DFT results

PW91 gives the (010) surface of In2Ga (space group Fmmm) (11.9 Å film) (remark: doubtful: it includes the strain energy of another functional's geometry) a surface energy of 0.35 J/m2.
PBEsol gives an O-on-N substitution (site 4 of 4) in α-silicon nitride (sublattice concentration 1/16) a lattice constant a of 7.801 Å, a lattice constant c of 5.636 Å, a mean distance from the doped site to its 3 nearest neighbours of 1.804 Å and a change in volume per atom of 0.711 %.
PBE gives the (001) surface of rutile VO2 (space group P42/mnm) (4.3 Å film) a density of states within about 0.2 eV of the Fermi level of 0.360 states/eV per atom, a spin polarisation near the Fermi level of 98.27 % and a largest spin moment on one atom of 0.821 μB.
rVV10 gives a two-dimensional crystal of TiFeI₆ (titanium iron iodide) (space group #146) (2-layer stack) a largest spin moment on one atom of 3.409 μB.
AM05 predicts that Li₄BaP₂ (lithium barium phosphide) (space group #141) has an electron effective mass of 0.65 m_e.
r²SCAN gives the (110) zinc-blende boron nitride surface (film thickness 7.6 Å) an electron affinity of 3.77 eV. When BN (cubic, F-43m) is measured, the electron affinity is -0.3 eV.
SCAN predicts that the (010) ordered In₀.₅Ga₀.₅N surface (space group #8) (film thickness 8.4 Å) has an ionization potential of 5.69 eV.
PET-MAD-S 1.6 (machine-learned potential) predicts that the (112̄0) WC-type niobium nitride surface (space group #187) (film thickness 7.4 Å) has a surface energy of 3.31 J/m2.
r²SCAN predicts that the (112̄0) facet of niccolite (nickel arsenide) (film thickness 3.6 Å) has a work function of 4.78 eV.
r²SCAN predicts that Zr3TiGe4Si4 (space group C222) has a density of 5.984 g/cm³, a mean distance to the nearest neighbour of 2.653 Å, a lattice constant a of 8.761 Å, a lattice constant b of 8.973 Å, a lattice constant c of 5.114 Å and a mean distance from Ti to its 10 nearest neighbours of 2.809 Å.
MACE-MPA-0 (machine-learned potential) predicts that Sr₂HfPbO₆ (strontium hafnium lead oxide) (space group #123) has a bulk modulus of 137 GPa.
r²SCAN gives a neutral H interstitial defect in HfZr₂CN₂ (space group #156) (24-atom simulation cell, with respect to the elemental phases) a formation energy of 1.53 eV.